amorphous ternary oxide containing gallium and zinc in a mole ratio of 1 to 1, O atom (of a hydroxyl; neighbours Ga at 1.85 Å (which has 4 O), Zn at 1.97 Å (4 O); H at 0.971 Å; 0.97 Å from the defect) at interstitial H (charge +1; as a hydroxyl; nearest metals Ga at 2.4 Å, Zn at 2.6 Å, Ga at 2.7 Å, Zn at 2.9 Å and Ga at 3.1 Å), 1 eV broadening, energy scale calibrated to ZnO's measured peak by r²SCAN with a full core hole (remark: such values missed their lab check; a learned potential made the glass) => O K-edge XANES onset energy at σ = 0.25 Mb 534.15 eV, spectral centroid Ec of the oxygen K-edge absorption in the range 528 to 548 eV 539.44 eV, photon energy at the only peak of the oxygen K-edge X-ray absorption spectrum 537.0 eV
amorphous ternary oxide containing indium and zinc in a mole ratio of 5 to 1, O atom (neighbours Zn at 2.06 Å (which has 4 O), In at 2.17 Å (5 O), In at 2.22 Å (6 O), In at 2.33 Å (5 O); 2.49 Å from the defect) at an O vacancy (charge 0; the missing O was bonded to 3 In and 1 Zn; nearest metals In at 2.1 Å, Zn at 2.1 Å, In at 2.1 Å, In at 2.4 Å and In at 3.8 Å), 1 eV broadening, energy scale calibrated to ZnO's measured peak by r²SCAN with a full core hole (remark: such values missed their lab check; a learned potential made the glass; it may ionize in a larger cell) => O K-edge XANES onset energy at σ = 0.25 Mb 531.33 eV, spectral centroid Ec of the oxygen K-edge absorption in the range 528 to 548 eV 537.78 eV, O K-edge NEXAFS peak position (1st of 2) 533.2 eV, O K-edge XAS peak position (peak 2 of 2) 538.2 eV